Calculated properties

Q: What does r2SCAN on r2SCAN+rVV10 geometries give for a C atom (bonded to 4 C) of intact adsorbed dicobalt hexacarbonyl tert-butylacetylene on hydroxylated m-HfO$_2$(-111) slab with 2.3 singly coordinated and 2.3 bridge-bonded OH groups per nm² of surface (areal coverage of 0.76 per square nanometer)?
A: The ground-state Bader charge of C is 0.15 e.

Task: estimate the harmonic transition-state theory on optB88-vdW//rev-vdW-DF2 result for the surface reaction SiH$_2$Cl$_2$(ad) → SiH$_2$Cl(ad) + Cl(ad) on the Si termination of C54-TiSi$_2$(111) in the presence of 15.4 preadsorbed F atoms per nm² (surface cell area 1.36 nm²) (remark: the same calculation in rev-vdW-DF2 missed its lab check on clean surfaces' barriers; the surface itself rearranges; the layer rearranges into a lower form than its reference; the layer has a lower arrangement that the search missed; counts from the reactant's rearranged layer; may include a further rebuilding of the surface).
Answer: log10 k$_{fwd}$ (s⁻¹) at 200 °C -6.3, log10 k$_{fwd}$ (s⁻¹) at 300 °C -3.3 and log10 k$_{fwd}$ (s⁻¹) at 400 °C -1.1

Q: What does r2SCAN+rVV10 give for the band of the O-H stretch of weakly hydrogen-bonded OH bonded to Si (the higher in wavenumber of 2 such; 3 modes per cell) at the reacting site before the step O-H* + Hf(OiPr)4 → O-Hf(OiPr)3* + iPrOH on α-cristobalite SiO$_2$(101) slab bearing 4.9 single silanols (≡Si-OH) per square nanometer of surface (cell area 1.6 nm²) (remark: not checked against measurements)?
A: The out-of-plane IR intensity per cell is 12 km/mol.

Task: estimate the r2SCAN result for layered hexagonal GaN co-doped with 25 cat% Sr and 25 cat% Ti, held flat (cell and ions relaxed to zero stress, single Ga$_{24}$Sr$_{12}$Ti$_{12}$N$_{48}$ SQS cell) (remark: not checked against measurements).
Answer: energy above the wurtzite phase 275.9 meV per formula unit

Q: What does RPBE on rescaled r2SCAN geometries give for the substitutional-interstitial Ti-O pair (Ti on the Rh site) in Rh [Fm-3m] (3.19 Å pair in a 108-site cell, 2 host atoms common to both first shells, O–Rh coordination number 4) (remark: not checked against measurements; the interaction reaches far, so further shells and periodic images may matter)?
A: The binding energy (positive for attraction) is -0.039 eV.

Q: What does r2SCAN+rVV10 give for ferroelectric orthorhombic (Pca2_1) Hf$_{0.5}$Zr$_{0.5}$O$_2$(111) sandwiched between short-circuited Ir(111) electrodes (6 cation planes thick, ordered alloy, fcc Ir strained to fit the film, abrupt single-domain model, polarization counted from cubic fluorite, polarized from bottom to top, with one O vacancy just above cation plane 5 from the bottom (by its place in the cubic fluorite), on a site that is threefold in the bulk, one per 45 Å², neutral cell) (remark: not checked against measurements; the vacancy moved to another sort of site, and these values are for that one)?
A: The d(vacancy–nearest Zr) after relaxation is 2.35 angstrom, the d(vacancy–nearest O) after relaxation is 2.16 angstrom, the d(vacancy–nearest Ir) after relaxation is 2.24 angstrom and the d(vacancy–nearest Hf) after relaxation is 2.03 angstrom.

Q: What does r2SCAN give for polar o-ZrO$_2$ co-doped with cation-site Y (6.25%) and anion-site H (3.12%) (mechanically free, single Zr$_{30}$Y$_2$O$_{62}$H$_2$ SQS, monodomain, long axis as 1, polarization as 3, sign of P taken from the fluorite reference) (remark: not checked against measurements)?
A: The piezo coefficient d33 is -1.8 pm/V, the piezo coefficient d31 is -3.3 pm/V, the piezo coefficient d32 is -3.0 pm/V, the piezo coefficient d15 is -3.2 pm/V, the piezo coefficient d24 is 8.2 pm/V and the d33,f (clamped film, along c) is -3.67 pm/V.

Q: What does harmonic transition-state theory on r2SCAN+rVV10//rev-vdW-DF2 give for cyclo[C(O)CCHCHCHCH]* + O* → cyclo[C(O)CCCHCHCH]* + OH* on Ir(100) (remark: the same calculation in rev-vdW-DF2 missed its lab check on barriers; the barrier may be too low, as DFT didn't follow the whole path)?
A: The log10 of the forward rate constant in site⁻¹ s⁻¹ at 200 °C and unit coverages is 3.0, the log10 of the forward rate constant in site⁻¹ s⁻¹ at 300 °C and unit coverages is 4.7, the log10 of the forward rate constant in site⁻¹ s⁻¹ at 400 °C and unit coverages is 5.9 and the log10(k$_{rev}$/s⁻¹) at 300 °C, per site at unit coverages is 3.5.

Q: What does HISS give for P$_{\mathrm{O}}$ in β-Ga$_2$O$_3$ [C2/m] (O site surrounded by 3 Ga atoms averaging 1.91 Å away, m$_{tot}$(q = 0) = 1 μB, m$_{tot}$(q = -1) = 0 μB) (remark: one charge is never the lowest (negative U); the host also self-traps holes; such barriers missed their lab check, and real ones can be far lower)?
A: The Marcus hole-capture barrier, q = -1 is 1.07 eV.

Q: What does one-shot HSE06 on r2SCAN+rVV10 orbitals and geometries give for an unsupported (0001) nanosheet of 2 cation layers taken from the wurtzite polymorph of AlN (P6_3mc) (3 each of F⁻ and H⁺ adsorbed on the positive and negative surfaces, respectively, per 2×2 cell of 33 Å²) (remark: not checked against measurements; sensitive to the arrangement of H; the k-mesh can miss a band edge)?
A: The bulk-referenced electron affinity (positive polarization face) is 2.51 eV and the χ (bulk CBM, P⁻ surface) is -0.57 eV.

Task: estimate the PBEsol on HSE06 geometries result for the F$_{\mathrm{O}}$–Hf$_{\mathrm{Al}}$ pair in sapphire (Al$_2$O$_3$) (charge +1, spin 1/2, about C1 symmetry, nucleus: Al with 6 O at 1.84 to 2.00 Å, 3.61 Å from the atom with the most spin).
Answer: ²⁷Al C$_Q$ -3.96 MHz and atomic spin population (Voronoi partitioning) 0.005 electrons

Q: What does optB88-vdW//rev-vdW-DF2 give for adsorbed HCOOH on Ru(0001) bearing 2.9 preadsorbed trimethylenemethane (tmm) units per nm² (1.02 nm² cell, tmm: trimethylenemethane) (remark: the same calculation in rev-vdW-DF2 missed its lab check on clean surfaces)?
A: The E$_{ads}$ (negative if bound) is -0.49 eV and the E$_{ads}$ − E$_{ads}$(clean surface), positive if weaker is 0.38 eV.

Q: What does rev-vdW-DF2 give for an ordered monolayer of the thiol C2H6S (R-SH → RS* + ½ H2, R = ethyl) on bare Pt(111) (4.28 molecules per nm², 2 per cell) (remark: this kind of calculation missed its lab check)?
A: The height of the monolayer's topmost atom above that of the uncoated surface, excluding hydrogen atoms is 3.9 angstrom.

Task: estimate the HSE06 on r2SCAN geometries result for an O atom (bonded to 3 In and 1 Ga; 3.09 Å from the defect) at an O vacancy (charge 0; the missing O was bonded to 2 In and 2 Ga; nearest metals Ga at 1.7 Å, In at 2.3 Å, Ga at 2.4 Å, In at 2.5 Å and Ga at 3.5 Å) in amorphous In-Ga oxide (In:Ga = 3:1) (remark: such values missed their lab check; a learned potential made the glass; the structure isn't a minimum in HSE06; it may ionize in a larger cell).
Answer: oxygen-17 quadrupolar coupling C_Q 3.02 MHz

Q: What does r2SCAN+rVV10 give for a 4-atom Sb cluster on 4H-SiC(0001), with one H on each top Si atom (unreacted with the surface) (remark: this method missed its lab check)?
A: The E$_{upright}$/heaped − E$_{flat}$ is -1.71 eV.

Q: What does RPBE//rev-vdW-DF2 give for HN(CH$_3$)$_2$* dissociation to N(CH$_3$)$_2$* and H* on NiSi(010) with mixed Ni/Si termination (indexed with b < a < c) (remark: not checked against measurements)?
A: The reaction energy with each species adsorbed separately is -0.01 eV.

Task: estimate the r2SCAN+rVV10 result for the etch step F2(g) → 2 F (each on 1 Si), with the surface's N-Si and N-Si and N-Si parted (F2 breaking its F-F bond) on pristine β-Si$_3$N$_4$(10-10) (1.32 nm² surface cell).
Answer: slab HOMO energy vs. vacuum before the reaction step -5.13 eV, slab LUMO energy vs. vacuum before the reaction step -3.27 eV and change Δp in the outward component of the cell's electric dipole moment from the starting surface to the final state with products adsorbed 0.04 e Å

Q: What does DD-r2SCAN give for the Cd$_{\mathrm{Ga}}$–F$_{\mathrm{i}}$ pair in wurtzite GaN (most favourable atomic arrangement for each defect charge) (remark: the spin is unsure; not checked against measurements)?
A: The Ω$_{rel}$ at q = 0 is 19.0 Å3, the rate of change of formation energy with (001) in-plane biaxial tensile strain at charge 0 is -263 meV/%, the strain derivative of the defect formation energy for uniaxial stress along [100] (tensile strain positive), charge state 0, minimum over defect orientations is -94 meV/% and the strain derivative of the defect formation energy for uniaxial stress along [100] (tensile strain positive), charge state 0, maximum over defect orientations is -78 meV/%.

Q: What does optB88-vdW//rev-vdW-DF2 give for the reaction Mo(CH3C(O)CC(CH3)O)(acac)* → Mo(acac)* + CH3C(O)CC(CH3)O* on Mo(110) precovered with 11.4 O per nm² (1.75 nm² cell, acac: acetylacetonate) (remark: the same calculation in rev-vdW-DF2 missed its lab check on clean surfaces' barriers; the layer rearranges into a higher form than its reference, and a lower one may exist; an adsorbed state may be short-lived; the layer has a lower arrangement that the search missed; the barrier may be too low, as DFT didn't follow the whole path)?
A: The transition-state energy relative to the adsorbed reactant is 1.31 eV.

Q: What does r2SCAN+rVV10 on rev-vdW-DF2 geometries give for an ordered monolayer of the thiol C11H25NS (R-SH → RS* + H*, R = 11-aminoundecyl, H* on a surface anion) on clean rutile TiO$_2$ (110) surface (packing density 5.23 molecules/nm², 2 per supercell) (remark: this kind of calculation missed its lab check; sensitive to the slab's thickness; such changes were mostly too negative; not every molecule is bonded to the surface; protons moved, so the layer isn't quite the equation's product)?
A: The surface-dipole contribution to the work function change on coating (vacuum-level step, no band bending) is -0.32 eV.

Task: estimate the r2SCAN+rVV10 result for the band of the rock of CH3 bonded to N (mixed with the rock of CH3 bonded to C; the higher in wavenumber of 2 such; one mode per cell) at the reacting site after the step Si-H* + Hf(NEtMe)4 → Si-NEtMe* + HfH(NEtMe)3 on H-terminated Si(100)-(2×1) (one H per dimer atom) (cell area 1.2 nm²) (remark: not checked against measurements; the product may have lower forms).
Answer: out-of-plane IR intensity per cell 4.9 km/mol

Task: estimate the ωB97X-D3(BJ) result for the transition state of the gas-phase ligand exchange TaI5 + BCl3 → TaClI4 + BCl2I (singlet path, step 1 of 2).
Answer: imaginary frequency magnitude 93 cm-1 and overall charge on the first reactant's atoms by Hirshfeld (stockholder) partitioning 0.02 e

Q: What does r2SCAN+rVV10 give for layered hexagonal (held flat) AlN with Ca on 8.33% of the cation sites and Zr on 8.33% of the cation sites (clamped to the wurtzite phase's (0001) plane at +2% biaxial strain, one quasi-random Al40Ca4Zr4N48 cell)?
A: The unit-cell volume per cation site is 20.62 Å3, the unit-cell c/a ratio is 1.361 and the average biaxial film stress σ$_f$ (compressive negative) is -15.3 GPa.

Q: What does HSE06 give for the oxygen vacancy near the interface between Al$_2$O$_3$ and In-terminated InAs(001) (1.8 Å into the amorphous Al2O3 from interface 2, the lower cation-terminated (001) face of InAs against Al2O3, at a site bonded to 3 Al) (remark: one site in one model; the defect moves or rebonds away from this site)?
A: The net spin magnetic moment in charge state +2 is 0.00 μ_B and the nearest Al–Al spacing across the vacancy for q = +2 is 2.58 angstrom.